{"formula": "V_O in amorphous In-Ga-Zn-O (In:Ga:Zn = 2:1:3 at. ratio)", "xc": "HISS", "remark": "a learned potential made the glass; not checked against measurements", "inter-site standard deviation of the lowest single-step vacancy migration energy, charge +2 [eV]": 0.37}